First-principles data

At the r²SCAN+rVV10 level, the etch step (*Si)SiCl3 + Cl(g) → *Si• + SiCl4(g) (Cl• breaking the last Si-Si back bond) on Si(111), with one H on each top Si atom (1.15 nm² cell) (remark: the saddle covers only part of the step; the saddle may be that of another motion) shows a Si-Cl separation at the saddle point (bond formed in the reaction) of 4.03 Å, a r‡(Si-Si), bond cleaved in the reaction of 2.34 Å and a lower bound on the imaginary frequency of the transition state of 17 1/cm. According to r²SCAN+rVV10, the etch step (*N)2(*NH)Si(NH2) + HCl(g) + H2O(g) → (*N)2(*NH)SiCl + H2O(g) + NH3(g) (HCl replacing NH2, with H2O as the proton's relay) on beta-Si3N4 (0001) surface bearing 6.0 NH2 and 6.0 NH per nm² (1.50 nm² cell) (remark: the saddle covers only a later part of the step) has a Si-Cl separation at the saddle point (bond formed in the reaction) of 2.76 Å, an O-H separation at the saddle point (bond formed in the reaction) of 0.98 Å, a N-H separation at the saddle point (bond formed in the reaction) of 1.02 Å, a Cl-H separation at the saddle point (bond broken in the reaction) of 2.12 Å, an O-H separation at the saddle point (bond broken in the reaction) of 3.78 Å and a Si-N separation at the saddle point (bond broken in the reaction) of 2.81 Å.